DFT results

RPBE run on Pd2Al3 (space group P-3m1), off-center Cl on Pd's site (remark: not checked against measurements) finished: relative formation energy of Cl (most stable site = 0) under extreme Pd-rich conditions, at which a native defect forms at no energy cost = 0.08 eV, relative formation energy of Cl (most stable site = 0) under extreme Al-rich conditions, at which a native defect forms at no energy cost = 0.00 eV, formation energy relative to the most stable Cl site, at the midpoint of the chemical potential range = 0.00 eV
DFT (r2SCAN) run on AuAl2 (space group Fm-3m), interstitial Cl (remark: not checked against measurements; a host atom left its site as it relaxed) finished: relative formation energy of Cl (most stable site = 0) under extreme Au-rich conditions, at which a native defect forms at no energy cost = 1.29 eV, relative formation energy of Cl (most stable site = 0) under extreme Al-rich conditions, at which a native defect forms at no energy cost = 1.76 eV, formation energy relative to the most stable Cl site, at the midpoint of the chemical potential range = 0.83 eV
DFT (PBEsol) run on HfSi (hafnium silicide) (space group Pnma), off-center Cl_Si (remark: not checked against measurements) finished: relative formation energy of Cl (most stable site = 0) under extreme Hf-rich conditions, at which a native defect forms at no energy cost = 0.00 eV, relative formation energy of Cl (most stable site = 0) under extreme Si-rich conditions, at which a native defect forms at no energy cost = 1.46 eV, formation energy relative to the most stable Cl site, at the midpoint of the chemical potential range = 0.00 eV
DFT (r2SCAN) run on Ir (space group Fm-3m), substitutional chlorine dopant (remark: not checked against measurements; may not be converged with the cell's size) finished: ΔE_f relative to the most stable Cl site = 0.00 eV
DFT (PBEsol) run on RhSi (rhodium silicide) (space group P213), chlorine at an interstitial site (remark: not checked against measurements; a host atom left its site as it relaxed; may not be converged with the cell's size) finished: relative formation energy of Cl (most stable site = 0) under extreme Rh-rich conditions, at which a native defect forms at no energy cost = 5.05 eV, relative formation energy of Cl (most stable site = 0) under extreme Si-rich conditions, at which a native defect forms at no energy cost = 3.82 eV, formation energy relative to the most stable Cl site, at the midpoint of the chemical potential range = 3.89 eV
DFT (r2SCAN) run on TiSi2 (titanium silicide) (space group Cmcm), chlorine substituting for silicon, the 4c Si site whose nearest neighbor is Si at 2.51 Å (remark: not checked against measurements) finished: relative formation energy of Cl (most stable site = 0) under extreme Ti-rich conditions, at which a native defect forms at no energy cost = 0.05 eV, relative formation energy of Cl (most stable site = 0) under extreme Si-rich conditions, at which a native defect forms at no energy cost = 0.05 eV, formation energy relative to the most stable Cl site, at the midpoint of the chemical potential range = 0.05 eV
DFT (PBEsol) run on Ti5Si3 (space group P63/mcm), Cl on Si's site (remark: not checked against measurements) finished: relative formation energy of Cl (most stable site = 0) under extreme Ti-rich conditions, at which a native defect forms at no energy cost = 0.42 eV, relative formation energy of Cl (most stable site = 0) under extreme Si-rich conditions, at which a native defect forms at no energy cost = 2.78 eV, formation energy relative to the most stable Cl site, at the midpoint of the chemical potential range = 1.60 eV
RPBE run on WSi2 (tungsten silicide) (space group I4/mmm), off-center Cl_W (remark: not checked against measurements) finished: relative formation energy of Cl (most stable site = 0) under extreme W-rich conditions, at which a native defect forms at no energy cost = 5.30 eV, relative formation energy of Cl (most stable site = 0) under extreme Si-rich conditions, at which a native defect forms at no energy cost = 0.00 eV, formation energy relative to the most stable Cl site, at the midpoint of the chemical potential range = 1.66 eV
DFT (PBEsol) run on Cu2Al3 (space group P-3m1), interstitial Cl (remark: not checked against measurements) finished: relative formation energy of Cl (most stable site = 0) under extreme Cu-rich conditions, at which a native defect forms at no energy cost = 0.69 eV, relative formation energy of Cl (most stable site = 0) under extreme Al-rich conditions, at which a native defect forms at no energy cost = 1.05 eV, formation energy relative to the most stable Cl site, at the midpoint of the chemical potential range = 0.85 eV
RPBE run on Al3Li intermetallic (space group Pm-3m), chlorine at an interstitial site (remark: not checked against measurements; a host atom left its site as it relaxed) finished: relative formation energy of Cl (most stable site = 0) under extreme Al-rich conditions, at which a native defect forms at no energy cost = 1.34 eV, relative formation energy of Cl (most stable site = 0) under extreme Li-rich conditions, at which a native defect forms at no energy cost = 1.45 eV, formation energy relative to the most stable Cl site, at the midpoint of the chemical potential range = 1.39 eV
DFT (r2SCAN) run on Pt2Si (space group I4/mmm), Cl on Si's site (remark: not checked against measurements) finished: relative formation energy of Cl (most stable site = 0) under extreme Pt-rich conditions, at which a native defect forms at no energy cost = 0.00 eV, relative formation energy of Cl (most stable site = 0) under extreme Si-rich conditions, at which a native defect forms at no energy cost = 3.57 eV, formation energy relative to the most stable Cl site, at the midpoint of the chemical potential range = 1.29 eV
RPBE run on NiAl intermetallic (space group Pm-3m), chlorine at an interstitial site (remark: not checked against measurements; may not be converged with the cell's size) finished: relative formation energy of Cl (most stable site = 0) under extreme Ni-rich conditions, at which a native defect forms at no energy cost = 2.55 eV, relative formation energy of Cl (most stable site = 0) under extreme Al-rich conditions, at which a native defect forms at no energy cost = 2.80 eV, formation energy relative to the most stable Cl site, at the midpoint of the chemical potential range = 2.34 eV
RPBE run on Al3Zr (space group I4/mmm), Cl on Al's site, the 4d Al site, D023 structure (remark: not checked against measurements) finished: relative formation energy of Cl (most stable site = 0) under extreme Al-rich conditions, at which a native defect forms at no energy cost = 2.11 eV, relative formation energy of Cl (most stable site = 0) under extreme Zr-rich conditions, at which a native defect forms at no energy cost = 0.07 eV, formation energy relative to the most stable Cl site, at the midpoint of the chemical potential range = 0.48 eV
DFT (r2SCAN) run on Al2Ca intermetallic (space group Fd-3m), chlorine at an interstitial site (remark: not checked against measurements) finished: relative formation energy of Cl (most stable site = 0) under extreme Al-rich conditions, at which a native defect forms at no energy cost = 1.34 eV, relative formation energy of Cl (most stable site = 0) under extreme Ca-rich conditions, at which a native defect forms at no energy cost = 1.75 eV, formation energy relative to the most stable Cl site, at the midpoint of the chemical potential range = 1.18 eV